compound & space group & case & method & remark & result \\
\hline
an extra Y atom in hydrogenated amorphous silicon, with 10% H & - & mean over cells' lowest sites & r2SCAN & not checked against measurements; a learned potential made the glass; charge or spin leaves the guest in some cells; inside a band & transition level above valence band (+3/+2) -0.12 eV \\
ordered Hf₀.₅Zr₀.₅O₂ & #4 & Na dopant on a Zr site, ordered alloy & HSE06 & the host's gap may be too narrow & transition level above valence band (+1/-1) 1.25 eV; transition level below conduction band (+1/-1) 4.49 eV \\
wurtzite AlN & #186 & Sr dopant on an Al site, N↑ − N↓ equivalent to 3 μB at q = +2 and 2 μB at q = +1, higher-lying local minimum at q = +1 & DD-r2SCAN & the spin is unsure & transition level above valence band (+2/+1) 0.78 eV; transition level below conduction band (+2/+1) 5.87 eV \\
ordered AlSb₀.₁₂₅As₀.₈₇₅ & #216 & W interstitial, ordered alloy & G0W0@r2SCAN + r2SCAN relaxation energies & a lower state may be missing; spin-orbit coupling matters here, and is left out; less sure for a partly filled d or f shell; not converged with the cell's size; not checked against measurements & transition level above valence band (+1/0) 1.15 eV \\
monoclinic HfO₂ & #14 & Ni interstitial, spin-polarized, total moment 1 μB at charge state -1 and 0 μB at charge state -2 & HSE06 & one charge is never the lowest (negative U) & transition level above valence band (-1/-2) 5.11 eV; transition level below conduction band (-1/-2) 0.61 eV \\
interstitial Ti atom located within the sheet of suspended monolayer TiS₃ & - & - & dielectric-dependent range-separated hybrid r2SCAN & the same atoms are lower as another defect; such values missed their lab check & transition level above valence band (+1/0) 0.79 eV; transition level below conduction band (+1/0) 0.71 eV; transition level relative to the vacuum level (+1/0) -5.23 eV \\
4H-SiC & - & pair made of a Ga dopant on a Si site and a Be dopant on a Si site, minimum-energy configuration at every charge state & DD-r2SCAN & the spin is unsure; the pair may not be bound; not checked against measurements & transition level above valence band (-1/-2) 1.12 eV; pressure coefficient of the transition level's height above the valence band (-1/-2) 1 meV/GPa; pressure coefficient of the transition level's depth below the conduction band (-1/-2) 2 meV/GPa \\
zinc-blende BP & F-43m & Re on B's site & r2SCAN with HSE06 band edges & spin-orbit coupling matters here, and is left out; less sure for a partly filled d or f shell & transition level above valence band (+1/0) 0.14 eV; transition level below conduction band (+1/0) 1.82 eV \\
Te on S's site beside a vacancy of S in the same plane in free-standing monolayer 2H-WS2 & - & - & rev-vdW-DF2 & such values missed their lab check & transition level above valence band (0/-1) 1.73 eV; transition level below conduction band (0/-1) 0.14 eV; transition level relative to the vacuum level (0/-1) -4.20 eV \\
cubic BAs & F-43m & Si on As's site next to interstitial H, in its lowest form at each charge & HSE06 & the pair may not be bound; not checked against measurements & transition level above valence band (0/-2) 1.81 eV; pressure coefficient of the transition level's height above the valence band (0/-2) 1 meV/GPa; pressure coefficient of the transition level's depth below the conduction band (0/-2) -8 meV/GPa \\
wurtzite GaN & - & pair made of a F interstitial and a P dopant on a N site, N↑ − N↓ equivalent to 0 μB at q = +3 and 1 μB at q = +2, higher-lying local minimum at q = +2 & DD-r2SCAN & it has rearranged away from the named sites; one charge is never the lowest (negative U) & transition level above valence band (+3/+2) 2.58 eV; transition level below conduction band (+3/+2) 1.11 eV \\
zinc-blende GaP & #216 & Pd dopant on a Ga site, spin-polarized, total moment 3 μB at charge state 0 and 2 μB at charge state -1 & r2SCAN & the spin is unsure; this method missed its lab check & transition level above valence band (0/-1) 0.62 eV; transition level below conduction band (0/-1) 1.23 eV \\